In2GaAlO6 (Pm) / r²SCAN / magnetization M 0.0 μ_B/atom
Y2Pt (No. 62) / r²SCAN / ρ_calc 8.19 g cm⁻³ / energy above the convex hull of competing phases -16 meV/atom / cohesive energy (E_coh) 5.64 eV per atom / density of states at the Fermi level 0.94 per eV per atom
CH4/MgO(001) (Ca site) / CCSD(T) embedded in MP2 and periodic PBE-D3 / E_b 0.170 eV
Be(NH2)2 (I-42d) / an optimally tuned hybrid (PBE-based) / computed E_g^dir − E_g (optimally tuned hybrid) 0.00 eV / SR exact-exchange weight from optimal tuning 39.5 % / mean-square spread of the Wannier orbital chosen for optimal tuning 1.35 Å²
1T-ZrS2 (No. 164) / rev-vdW-DF2 / magnetization M 0.0 μ_B/atom
SrS3 (No. 113), (101) face / HSE06, with the vacuum from r2SCAN+rVV10 / ionisation energy (IE) of the most stable crystal face calculated with HSE06 5.37 eV / depth of the HSE06 conduction band minimum below the vacuum level 2.81 eV
BaIn2O4 (No. 11) / r²SCAN / ρ_calc 6.22 g cm⁻³ / energy above the convex hull of competing phases -18 meV/atom / cohesive energy (E_coh) 4.77 eV per atom
TlGePS (No. 31) / r2SCAN+rVV10 / heat of formation -0.2 eV per atom
OsRh6Ir4 (No. 12) / r²SCAN / magnetization M 0.0 μ_B/atom
Y2CuO2I3 (No. 11) / r2SCAN+rVV10 / computed direct gap E_g^dir 1.82 eV
PtPb2 (Fm-3m) / r²SCAN / heat of formation -0.2 eV per atom
Hf2Ir5Au (No. 123), (001) face / r²SCAN / surface energy γ 2.6 J/m2